TiTa2Nb2C4 (space group Cm) / PET-OMat-S (machine-learned potential) / compression modulus 240 GPa
MgCdTe2 (space group Fdd2) / HSE06 / electron effective mass m* 0.15 m_0
Al7As3Sb4 (space group R3m), phosphorus at the arsenic position (site 2 of 3), substituted fraction x = 1/12 / PBEsol / calculated widest band gap in the vicinity of the Fermi level 0.438 eV / calculated ε(lowest unoccupied) − ε(highest occupied) 0.438 eV
Y5HfN6 (space group C2/m), (010) surface, 15.2 Å film / PET-OMAD-S (machine-learned potential) / surface energy per unit area 2.0 J/m2